Simulation summary

Compound  System  Functional  Remark  Log10 of the defect's diffusivity in cm²/s (charge +2, at 100 °C)  Log10 of the defect's diffusivity in cm²/s (charge +2, at 200 °C)  Log10 of the defect's diffusivity in cm²/s (charge +2, at 300 °C)  Log10 of the defect's diffusivity in cm²/s (charge +2, at 400 °C)
an O vacancy in amorphous InGaZnO4 of low density (5.24 g/cm³)  168-atom sample no. 2  HISS + transition-state theory with r²SCAN prefactors  a learned potential made the glass; not checked against measurements  -23.4  -18.9  -16.0  -13.9